Simulation summary

Cs2Rb3CuSb2 [R3m] was studied in revM06 (remark: doubtful: it includes the strain energy of another functional's geometry), where its formation energy referenced to the R-3m phases of Cs5CuSb2 and Rb5CuSb2 equals -17.29 meV per atom.